Calculated properties

Zr2Ni3 [Fdd2]; r2SCAN; states at the Fermi level: 0.66 per eV per atom
BaAsF [C2/m]; r2SCAN+rVV10; states at the Fermi level: 0.11 per eV per atom
TmIrGe [Pnma]; r2SCAN; states at the Fermi level: 0.29 per eV per atom
SrAgSn3 [I4mm]; r2SCAN; states at the Fermi level: 0.26 per eV per atom
Sc4Mg3In2 [P-3m1]; r2SCAN; states at the Fermi level: 0.47 per eV per atom
Ta2Nb4Au3C3 [C2/c]; r2SCAN; states at the Fermi level: 0.50 per eV per atom
YZnSi [P63/mmc]; r2SCAN; states at the Fermi level: 0.39 per eV per atom
CaZn5Ga7 [Imm2]; r2SCAN; states at the Fermi level: 0.30 per eV per atom